DFT (r2SCAN) gives Ag2PtF8 (C2/m, no. 12) an Ag spin moment magnitude (with SOC) of 0.49 μB.

DFT (r2SCAN) gives PtCrHfO6 (P4_2nm, no. 102) a Cr spin moment magnitude (with SOC) of 1.81 μB and a net spin magnetic moment including spin–orbit interaction of 2.01 μB per formula unit.

DFT (r2SCAN) gives Hf2VPd9 (P4/mmm, no. 123) a V spin moment magnitude (with SOC) of 1.86 μB and a net spin magnetic moment including spin–orbit interaction of 1.80 μB per formula unit.

DFT (r2SCAN) predicts that TiTaFeIr (F-43m, no. 216) has a Ti spin moment magnitude (with SOC) of 0.21 μB, a Fe spin moment magnitude (with SOC) of 2.09 μB, an Ir spin moment magnitude (with SOC) of 0.18 μB and a net spin magnetic moment including spin–orbit interaction of 1.64 μB per formula unit.

DFT (r2SCAN) predicts that Sr2Ca3Bi2Cu4O12 (I4/mmm) has a Cu spin moment magnitude (with SOC) of 0.39 μB.

r2SCAN+U+rVV10 gives PbV2Cl6 (P-31m, no. 162) a V spin moment magnitude (with SOC) of 2.47 μB.

DFT (r2SCAN) predicts that TaCrAl (Imma) has a Cr spin moment magnitude (with SOC) of 2.22 μB.

r2SCAN+rVV10 predicts that Cs2HgTaBr6 (Pmmn, no. 59) has a Ta spin moment magnitude (with SOC) of 0.59 μB.

r2SCAN+rVV10 predicts that RbNp2Br7 (Cmmm, no. 65) has a Np spin moment magnitude (with SOC) of 3.62 μB and a net spin magnetic moment including spin–orbit interaction of 7.76 μB per formula unit.

r2SCAN+U predicts that RbYPuCl6 (P-31c) has a Pu spin moment magnitude (with SOC) of 5.28 μB and a net spin magnetic moment including spin–orbit interaction of 5.86 μB per formula unit.

r2SCAN+rVV10 gives RbAm2Cl8 (C2/m) an Am spin moment magnitude (with SOC) of 5.33 μB and a net spin magnetic moment including spin–orbit interaction of 10.67 μB per formula unit.

DFT (r2SCAN) gives Ni7Ir3 (C2/m, no. 12) a Ni spin moment magnitude (with SOC) of 0.85 μB and a net spin magnetic moment including spin–orbit interaction of 7.56 μB per formula unit.

r2SCAN+rVV10 predicts that Na3LiU3Se8 (R-3m) has a U spin moment magnitude (with SOC) of 1.86 μB.

r2SCAN+rVV10 predicts that RbYbSiS4 (P212121) has an Yb spin moment magnitude (with SOC) of 0.66 μB.

DFT (r2SCAN) predicts that Ca2CuIrO6 (C2/m) has a Cu spin moment magnitude (with SOC) of 0.55 μB and an Ir spin moment magnitude (with SOC) of 0.99 μB.

r2SCAN+U gives Ba2CoUO6 (Fm-3m, no. 225) a Co spin moment magnitude (with SOC) of 2.61 μB.

DFT (r2SCAN) predicts that Ba4Bi3MnO12 (Im-3m, no. 229) has a Mn spin moment magnitude (with SOC) of 3.01 μB.

r2SCAN+U predicts that RaLa2Mn2O7 (I4/mmm, no. 139) has a Mn spin moment magnitude (with SOC) of 3.53 μB and a net spin magnetic moment including spin–orbit interaction of 8.00 μB per formula unit.

DFT (r2SCAN) gives WMn3Ni12 (P4/mmm, no. 123) a Mn spin moment magnitude (with SOC) of 3.62 μB.

DFT (r2SCAN) predicts that CrCm6Ge2S14 (P1, no. 1) has a Cr spin moment magnitude (with SOC) of 3.30 μB and a size of the spin moment μ_S per curium atom with spin-orbit interaction included of 6.52 μB.

r2SCAN+U+rVV10 gives Tl3Mn2SnBr9 (P-3m1, no. 164) a Mn spin moment magnitude (with SOC) of 4.46 μB.

DFT (r2SCAN) predicts that Tl3PbCu2F9 (C2/m, no. 12) has a Cu spin moment magnitude (with SOC) of 0.73 μB.

DFT (r2SCAN) predicts that TiCo6Sn6 (P6/mmm, no. 191) has a Ti spin moment magnitude (with SOC) of 1.17 μB and a Co spin moment magnitude (with SOC) of 1.34 μB.

DFT (r2SCAN) gives Yb2RhOsO6 (C2/m, no. 12) an Yb spin moment magnitude (with SOC) of 0.47 μB, an Os spin moment magnitude (with SOC) of 0.84 μB and a net spin magnetic moment including spin–orbit interaction of 2.69 μB per formula unit.

r2SCAN+U+rVV10 predicts that caledonite Pb5Cu2(CO3)(SO4)3(OH)6 has a Cu spin moment magnitude (with SOC) of 0.73 μB.

DFT (r2SCAN) gives FeAu4 (I4/m) a Fe spin moment magnitude (with SOC) of 3.38 μB.

DFT (r2SCAN) predicts that TiTaFeRu (P4mm) has a Ti spin moment magnitude (with SOC) of 0.31 μB, a Ta spin moment magnitude (with SOC) of 0.17 μB, a Fe spin moment magnitude (with SOC) of 1.65 μB and a net spin magnetic moment including spin–orbit interaction of 0.89 μB per formula unit.

DFT (r2SCAN) gives Sc5Ga2Sb2 (Cmce, no. 64) a Sc spin moment magnitude (with SOC) of 0.12 μB and a net spin magnetic moment including spin–orbit interaction of 0.92 μB per formula unit.

r2SCAN+U+rVV10 predicts that Fe2AuBr8 (C2/m, no. 12) has a Fe spin moment magnitude (with SOC) of 3.82 μB and an Au spin moment magnitude (with SOC) of 0.28 μB.

r2SCAN+U+rVV10 predicts that TlIn2TiI6 (P1) has a Ti spin moment magnitude (with SOC) of 0.98 μB and a net spin magnetic moment including spin–orbit interaction of 1.01 μB per formula unit.

DFT (r2SCAN) gives PuB6 (Pm-3m) a Pu spin moment magnitude (with SOC) of 4.89 μB.

DFT (r2SCAN) predicts that HfNiIrAl (F-43m) has a Ni spin moment magnitude (with SOC) of 0.67 μB.